{"compound": "α-quartz O2Si(0001) slab", "space_group": "P3221", "system": "d_slab = 16.3 Å", "method": "r2SCAN meta-GGA", "valence band maximum below the vacuum level [eV]": 8.71, "lab value": "O2Si (amorphous): ionisation energy = 9.4 eV"}
{"compound": "zircon-type O4SiZr(110) slab", "system": "d_slab = 4.6 Å", "method": "DFT-LDA", "valence band maximum below the vacuum level [eV]": 8.06}
{"compound": "Al2As3Ga(100) slab", "space_group": "Imm2", "system": "d_slab = 8.0 Å", "method": "DFT (PBEsol)", "valence band maximum below the vacuum level [eV]": 5.27}
{"compound": "Pt2S3Se3Sn", "space_group": "Cm", "system": "free-standing 2D crystal, N = 2 layers", "method": "DFT-LDA", "remark": "doubtful", "valence band maximum below the vacuum level [eV]": 5.54}
{"compound": "AgCoO2", "space_group": "R-3m", "system": "(11-20) surface, 5.7 Å film", "method": "DFT (PBEsol)", "valence band maximum below the vacuum level [eV]": 4.47}
{"compound": "Ga2SSe(100) slab", "space_group": "Pmn21", "system": "d_slab = 9.3 Å", "method": "PBE0@PBE", "valence band maximum below the vacuum level [eV]": 6.00}
{"compound": "AlO3Y(11-20) slab", "space_group": "R-3c", "system": "d_slab = 7.9 Å", "method": "DFT-LDA", "valence band maximum below the vacuum level [eV]": 6.83}
{"compound": "2H-MoTe2", "space_group": "P63/mmc", "system": "free-standing 2D crystal, N = 2 layers", "method": "vdW-DF-cx", "valence band maximum below the vacuum level [eV]": 4.97, "lab value": "MoTe2 (P63/mmc): ionisation energy = 4.9 eV ((0001) face, photoemission)"}